Computed values

Compound, Space group, Case, Method, Calculated minimum vertical band gap [eV]
potassium pentaselenide, C2/m, at a pressure of 2 GPa, PBEsol, 0.682